crystal, system, method, remark, result
the aqueous cleavage of the Si-C bond of Si(OH)2F-CH2SiH3 (a cluster model of SiC or SiCO) by OH⁻ with N(CH3)4⁺, "3 further explicit waters, etchant at 1 mol/L, its parts already together, associative path", PBE0-D3(BJ)/SMD//B3LYP-D4, this method missed its lab check, "Gibbs free energy of association of the separated reactants into the reactant complex at 25 °C -29.0 kJ/mol; Gibbs energy of activation Δ‡G for TS1 measured from the isolated reactants (formation of the Si-O bond, 25 °C) 31.8 kJ/mol; ΔG of the adduct intermediate with respect to the separate reactants at 25 °C 1.1 kJ/mol; Gibbs free energy of TS2 (Si–C bond cleavage with H transfer) relative to the separated reactants at 25 °C 89.4 kJ/mol; relative Gibbs energy of the post-reaction complex (25 °C, separated reactants as zero) -92.7 kJ/mol"
SiF₃N(CH₃)₂* → N(CH₃)₂* + SiF₃* on Co/Si-terminated CoSi(100), -, harmonic transition-state theory on optB88-vdW//rev-vdW-DF2, the same calculation in rev-vdW-DF2 missed its lab check on barriers; the saddle is mainly another motion than the bond's breaking, log10 of the reactive sticking probability at 300 °C -2.5